crystal; system; theory; remark; (+1/0) charge transition level above the VBM of amorphous Hf0.5Zr0.5O2 [eV]
interstitial O near the interface of amorphous Hf0.5Zr0.5O2 on amorphous SiO2; 1.2 Å into the amorphous Hf0.5Zr0.5O2 from interface 1, bonded to 3 Zr at charge +1, bonded to 3 Zr at charge -2; HISS; "one site in one model; the glass itself may hold the carrier; includes a wider rearrangement of the stack; the defect moves or rebonds away from this site; not converged with the cell's size; the same calculation in HSE06 missed its lab check"; 0.56